| Formula | Symmetry | System | Theory | Remark | Solute–vacancy binding enthalpy at 0 K (positive when the pair is bound) [eV] |
|---|---|---|---|---|---|
| titanium diboride (TiB₂) | P6/mmm | vacancy-assisted Mo migration, occupying the Ti lattice site, associated with a missing Ti atom | DFT-r2SCAN | not checked against measurements; may not be converged with the cell's size | 0.53 |
| niobium(IV) carbide (NbC) | Fm3̄m | vacancy-assisted Cu migration, occupying the Nb lattice site, associated with a missing Nb atom | RPBE on r2SCAN geometries | not checked against measurements; the ideal crystal is unstable in this method | -0.05 |
| hafnium(III) nitride (HfN) | Fm3̄m | vacancy-assisted Na migration, occupying the Hf lattice site, associated with a missing Hf atom | optB86b-vdW on r2SCAN geometries | not checked against measurements | 0.01 |
| titanium(IV) carbide (TiC) | Fm3̄m | vacancy-assisted Ag migration, occupying the Ti lattice site, associated with a missing Ti atom | DFT-r2SCAN | not checked against measurements | 2.39 |
| titanium(III) nitride (TiN) | Fm3̄m | vacancy-assisted Si migration, occupying the N lattice site, associated with a missing N atom | RPBE on r2SCAN geometries | not checked against measurements | 0.16 |
| tantalum disilicide (TaSi₂) | P6₂22 | vacancy-assisted Li migration, occupying the Si lattice site, associated with a missing Si atom | optB86b-vdW on r2SCAN geometries | not checked against measurements; a lower, disordered structure isn't counted | -0.13 |
| nickel monoaluminide (NiAl) | Pm3̄m | vacancy-assisted Li migration, occupying the Al lattice site, associated with a missing Al atom | optB86b-vdW on r2SCAN geometries | not checked against measurements | 0.01 |
| zirconium(III) nitride (ZrN) | Fm3̄m | vacancy-assisted Ti migration, occupying the Zr lattice site, associated with a missing Zr atom | RPBE on r2SCAN geometries | not checked against measurements | 0.09 |
| MoSi2 | I4/mmm | Ag migration by the vacancy mechanism, on Si's site, paired with a vacancy of Si | RPBE on r2SCAN geometries | not checked against measurements; may not be converged with the cell's size | -0.27 |
| tantalum(IV) carbide (TaC) | Fm3̄m | vacancy-assisted Ru migration, occupying the C lattice site, associated with a missing C atom | PBEsol on r2SCAN geometries | not checked against measurements | 0.12 |
| WC | P-6m2 | Si migration by the vacancy mechanism, on W's site, paired with a vacancy of W | DFT-r2SCAN | not checked against measurements | 1.01 |
| cobalt disilicide (CoSi₂) | Fm3̄m | vacancy-assisted Mg migration, occupying the Si lattice site, associated with a missing Si atom | RPBE on r2SCAN geometries | not checked against measurements; the host rearranges differently round the pair and the lone vacancy | 0.28 |